Calculated properties

[r2SCAN-L] trigonal GaCr₈Ta₃ (P3m1, trigonal): density of states within about 0.4 eV of the Fermi level = 0.805 states/eV per atom
[vdW-DF3-opt2] SrAuCuSi2 (I-4m2), (100) surface, 8.5 Å film: work function = 4.07 eV
[HSE06] trigonal Co₃RhRu₂ (P3m1, trigonal), (112̄0) face, 3.9 Å film (remark: doubtful): work function = 4.38 eV
[LDA] L12 titanium trialuminide, substitutional Sn impurity at the Ti site, 1 in 8 (remark: doubtful: it includes the strain energy of another functional's geometry): substitution energy = 3.35 eV